First-principles data

C<sub>14</sub>H<sub>18</sub>N<sub>6</sub> [P-1] | r2SCAN+rVV10 | calculated minimum vertical gap between the valence and conduction bands 4.13 eV